Simulation summary

## CuBr2 (No. 12)
r2SCAN+rVV10 results
electron effective mass for density of states calculations: 3.7 m_e
electron effective density of states (Nc) at 300 K: 1.8e+20 cm⁻³
energy separation to the next conduction band of the same spin: 0.01 eV
hole effective mass mp*: 1.0 m_e
hole DOS mass mdh: 3.1 m_e
valence band effective density of states Nv at 300 K: 1.4e+20 cm⁻³

## VMgF5 (No. 14)
r2SCAN+U shifted to the HSE06 gap results
refractive index n in the crystallographic c direction at λ = 589 nm: 1.45
refractive index n at 589 nm for polarisation normal to (100): 1.50
index of refraction for b-polarized light (589 nm): 1.51

## Tl2Rb2Te2Se (No. 12)
r2SCAN+rVV10 results
CIE 1976 lightness: 66
colour parameter a*: 11
yellowness (b*): 20
C*: 23

## PuAcO5 (No. 71)
r2SCAN meta-GGA results
electron effective mass along a: 1.4 m_e
me*[010]: 3.4 m_e
me* along c: 19 m_e

## KVCO7P (No. 4)
r2SCAN+U results
formation enthalpy: -2.24 eV atom⁻¹

## Cr2BiSrO6 (No. 1)
r2SCAN+U shifted to the HSE06 gap results
n (λ = 589 nm, E at 48° to a): 2.69
n (λ = 589 nm, E at 42° to a): 2.68
n(589 nm) at 23° from the b axis: 3.05

## Al7PtSr2 (No. 115)
r2SCAN meta-GGA results
5d-projected electron count per Pt site in the occupied bands: 9.1
Pt 5d-band center vs. EF (occupied states): -3.46 eV
3p-projected electron count per Al site in the occupied bands: 2.4
Al 3p-band center vs. EF (occupied states): -2.95 eV

## Al3RhRu2 (No. 65)
r2SCAN meta-GGA results
ε″ (interband, 0.5 eV): 40
ε″ (interband, 0.75 eV): 15
ε″ (interband, 1 eV): 9.3
ε″ (interband, 1.25 eV): 6.5
ε″ (interband, 1.5 eV): 5.5
ε″ (interband, 2 eV): 6.1

## HoNaSe2 (No. 166)
GW (G0W0@r2SCAN) results
remark: 4f levels left out
calculated band gap: 3.40 eV

## In2ZnPd3 (No. 123)
r2SCAN meta-GGA results
bulk modulus B0: 142 GPa

## VAgF6 (No. 12)
r2SCAN meta-GGA results
EFG Vzz (Ag): 3.75 ×10²¹ V/m²
Ag-site field-gradient asymmetry parameter: 0.32
EFG Vzz (V): -0.97 ×10²¹ V/m²
V-site field-gradient asymmetry parameter: 0.54
magnitude of CQ(V): 1.23 MHz
position of the highest-frequency peak in the vanadium NQR spectrum: 0.255 MHz

## CaPdO3 (Cmcm)
r2SCAN meta-GGA results
bulk modulus B0: 161 GPa

## Ga6IrCa (No. 123)
r2SCAN meta-GGA results
G-modulus: 31.9 GPa
modulus of elasticity in tension: 84.9 GPa
Poisson's ratio (μ): 0.33
ρ: 7.24 g/cc
bulk modulus −V(∂P/∂V): 82.4 GPa
universal anisotropy index (5G_V/GR + KV/KR − 6): 0.20

## cubic perovskite HfBaS3
r2SCAN+rVV10 results
closest Hf–S contact distance: 2.49 Å
closest Ba–S contact distance: 3.52 Å

## ScYLa2S6 (No. 14)
r2SCAN meta-GGA results
centre of gravity of the occupied S 3p states with respect to the top of the valence band: -1.88 eV

## NaCeMnWO6 (R3m)
r2SCAN+U shifted to the HSE06 gap results
RI at 589 nm (polarization ⊥ c): 2.23
refractive index n in the crystallographic c direction at λ = 589 nm: 2.27